{"formula": "BaNi2S4", "sg": "P21/m", "case": "at 600 K", "xc": "r2SCAN meta-GGA", "median speed (heat carriers along the worst direction) [km/s]": 1.8, "median lifetime (heat carriers along the worst direction) [ps]": 12}
{"formula": "Ce2AuP2O", "sg": "P-1", "case": "at 600 K", "xc": "r2SCAN meta-GGA", "median speed (heat carriers along the best direction) [km/s]": 1.5, "median lifetime (heat carriers along the best direction) [ps]": 7.5}